BaSrIr (F-43m), (3 3 1) surface plane / PBE / E_surf: 0.5 J/m^2